Calculated properties

Crystal  Space group  Method  Result
C4H2KN3O  P21/c  r2SCAN+rVV10  mean on site force constant (K) 42 N/m; mean on site force constant (C) 824 N/m; mean on site force constant (O) 414 N/m; mean on site force constant (N) 690 N/m; mean on site force constant (H) 265 N/m
rhombohedral gadolinium scandium oxide GdScO₃  R3̄  r²SCAN  mean on site force constant (Gd) 235 N/m; mean on site force constant (Sc) 241 N/m; mean on site force constant (O) 163 N/m
cubic cobalt tin boride Co₂₁Sn₂B₆  Fm3̄m  r²SCAN  mean on site force constant (Co) 174 N/m; mean on site force constant (Sn) 196 N/m; mean on site force constant (B) 155 N/m
CoInGaO4  Imma  r2SCAN+U  mean on site force constant (Co) 176 N/m; mean on site force constant (In) 309 N/m; mean on site force constant (Ga) 300 N/m; mean on site force constant (O) 205 N/m
rhombohedral Fe₂(SeO₄)₃  R3̄  r2SCAN+U  mean on site force constant (Fe) 234 N/m; mean on site force constant (Se) 917 N/m; mean on site force constant (O) 269 N/m
hexagonal Fe₆Ge₂Si  P6̄2m  r²SCAN  mean on site force constant (Fe) 147 N/m; mean on site force constant (Ge) 179 N/m; mean on site force constant (Si) 259 N/m
WO(P2O7)  C2/m  r2SCAN+rVV10  mean on site force constant (W) 840 N/m; mean on site force constant (P) 996 N/m; mean on site force constant (O) 388 N/m
PbSb2O6-type SrSb₂O₆  P3̄1m  r²SCAN  mean on site force constant (Sr) 97 N/m; mean on site force constant (Sb) 607 N/m; mean on site force constant (O) 235 N/m
AlB2-type ScB₂  P6/mmm  r²SCAN  mean on site force constant (Sc) 220 N/m; mean on site force constant (B) 234 N/m
orthorhombic yttrium silicide Y₅Si₄  Pnma  r²SCAN  mean on site force constant (Y) 105 N/m; mean on site force constant (Si) 104 N/m
rhombohedral sodium samarium sulfide NaSmS₂  R3̄m  r²SCAN  mean on site force constant (Na) 30 N/m; mean on site force constant (Sm) 137 N/m; mean on site force constant (S) 95 N/m
Lu₃Al₅O₁₂ garnet  -  r²SCAN  mean on site force constant (Lu) 241 N/m; mean on site force constant (Al) 400 N/m; mean on site force constant (O) 262 N/m
MnGeSe4  P2/m  r2SCAN+rVV10  mean on site force constant (Mn) 172 N/m; mean on site force constant (Ge) 117 N/m; mean on site force constant (Se) 107 N/m
LaY2TaO7  Cmcm  r²SCAN  mean on site force constant (La) 193 N/m; mean on site force constant (Y) 221 N/m; mean on site force constant (Ta) 459 N/m; mean on site force constant (O) 186 N/m
orthorhombic lithium phosphide Li₃P₇  P2₁2₁2₁  r²SCAN  mean on site force constant (Li) 31 N/m; mean on site force constant (P) 188 N/m
6H-perovskite Ba₃CaSb₂O₉  -  r²SCAN  mean on site force constant (Ba) 81 N/m; mean on site force constant (Ca) 180 N/m; mean on site force constant (Sb) 615 N/m; mean on site force constant (O) 184 N/m
tetragonal strontium tantalum vanadium oxide Sr₂TaVO₆  I4/m  r2SCAN+U  mean on site force constant (Sr) 99 N/m; mean on site force constant (Ta) 517 N/m; mean on site force constant (V) 324 N/m; mean on site force constant (O) 200 N/m
monoclinic CaHAsO₄·2H₂O  Cc  r2SCAN+rVV10  mean on site force constant (Ca) 133 N/m; mean on site force constant (H) 250 N/m; mean on site force constant (As) 819 N/m; mean on site force constant (O) 380 N/m
beta-Sr2SiO4  P21/c  r²SCAN  mean on site force constant (Sr) 119 N/m; mean on site force constant (Si) 749 N/m; mean on site force constant (O) 251 N/m
colquiriite-type LiCaNiF₆  -  r2SCAN+U  mean on site force constant (Li) 55 N/m; mean on site force constant (Ca) 135 N/m; mean on site force constant (Ni) 399 N/m; mean on site force constant (F) 114 N/m
trigonal Gd₂GeCl₂  P3̄m1  r2SCAN+rVV10  mean on site force constant (Gd) 114 N/m; mean on site force constant (Ge) 124 N/m; mean on site force constant (Cl) 54 N/m
cubic zinc manganese selenide Zn₃MnSe₄  P4̄3m  r²SCAN  mean on site force constant (Zn) 94 N/m; mean on site force constant (Mn) 109 N/m; mean on site force constant (Se) 132 N/m
scheelite-type AgTcO₄  -  r²SCAN  mean on site force constant (Ag) 39 N/m; mean on site force constant (Tc) 1031 N/m; mean on site force constant (O) 254 N/m
cubic Zn₄B₆O₁₃  I4̄3m  r²SCAN  mean on site force constant (Zn) 189 N/m; mean on site force constant (B) 506 N/m; mean on site force constant (O) 397 N/m
orthorhombic AuAsS  Pca2₁  r2SCAN+rVV10  mean on site force constant (Au) 175 N/m; mean on site force constant (As) 175 N/m; mean on site force constant (S) 152 N/m
In4AsP3  P-43m  r2SCAN+rVV10  mean on site force constant (In) 141 N/m; mean on site force constant (As) 166 N/m; mean on site force constant (P) 163 N/m
hexagonal TlV₃O₆(SeO₃)₂  P6₃  r2SCAN+rVV10  mean on site force constant (Tl) 17 N/m; mean on site force constant (V) 585 N/m; mean on site force constant (Se) 514 N/m; mean on site force constant (O) 250 N/m
L21 Pd₂ZrIn  -  r²SCAN  mean on site force constant (Pd) 58 N/m; mean on site force constant (Zr) 128 N/m; mean on site force constant (In) 118 N/m
CaGa2Te4  Cccm  r2SCAN+rVV10  mean on site force constant (Ca) 35 N/m; mean on site force constant (Ga) 125 N/m; mean on site force constant (Te) 96 N/m
orthorhombic copper cadmium vanadium oxide CuCdVO₄  Cmcm  r²SCAN  mean on site force constant (Cu) 98 N/m; mean on site force constant (Cd) 132 N/m; mean on site force constant (V) 690 N/m; mean on site force constant (O) 214 N/m
Ruddlesden-Popper K₃Zn₂F₇  -  r²SCAN  mean on site force constant (K) 44 N/m; mean on site force constant (Zn) 188 N/m; mean on site force constant (F) 82 N/m
BaCrF5  P212121  r2SCAN+U  mean on site force constant (Ba) 89 N/m; mean on site force constant (Cr) 474 N/m; mean on site force constant (F) 125 N/m